Calculated properties

compound; space group; theory; remark; mixing energy relative to Mo₃As and Mo₃Sb in the Pm3̄n structure [meV/atom]
Mo6SbAs; Pm-3; WC; doubtful: it includes the strain energy of another functional's geometry; 22.49